DFT results

With r2SCAN+rVV10, we obtain for a neutral Mg-on-Ni antisite in MgNiF5 (C2/c) (28-atom cell, from the pure elements) (remark: not the ground state; doubtful: it includes the strain energy of another functional's geometry) a formation energy of -3.92 eV.
With HSE06 hybrid DFT, we obtain for the Ga_{Sb}^0 defect in ordered GaAs0.8Sb0.2 (I-4) (40-atom host supercell, chemical potentials taken from the elemental phases) (remark: doubtful: it includes the strain energy of another functional's geometry) a formation energy of 2.22 eV.
Calculations on the Cd_{Zn}^0 defect in ordered Mg0.25Cd0.5Zn0.25O (P2/m) (32-atom host supercell, chemical potentials taken from the elemental phases) with DFT (PBEsol) yield a formation energy of 0.79 eV.
Calculations on a neutral In vacancy (next to 6 In and 6 Sn) in In7Sn2 (P-31m) (27-atom cell, In-rich) with MS-PBEl (remark: doubtful: it includes the strain energy of another functional's geometry) yield a formation energy of 0.17 eV.